| Formula | Functional | Remark | ΔE_seg (reference: same defect in bulk Al₃Sc, negative = segregation favored) [eV] |
|---|---|---|---|
| diffusion of the pair of substitutional Ru and a vacancy on Al sites along the Σ5 (210)[001] symmetric tilt grain boundary in L12 Al3Sc | DFT-PBEsol | not checked against measurements | -2.08 |